Cd1 Pb6 S1 Te6 [#160], +1% (0001) biaxial strain
functional: GGA-PBEsol
volume: 31.5 Å³ per atom

Ga2BPAs2 [Imm2]
functional: PET-OMAD-S (machine-learned potential)
formation energy: -0.15 eV per atom

ScNbMnFe [P42/mmc], +4.5% biaxial strain in the (001) plane
functional: PBEsol+DMFT
largest lasting moment of a d shell in the paramagnet: 1.000 μB
largest instantaneous moment of a d shell: 2.133 μB
mass enhancement of the quasiparticles: 1.889

Co2PdSi2 [P4/mbm], -2.4% biaxial strain in the (100) plane
functional: GGA-PBEsol
density of states within about 0.2 eV of the Fermi level: 0.511 states/eV per atom
energy relative to the unstrained cell: 17.30 meV/atom
mean in-plane stress, positive in tension: -10.46 GPa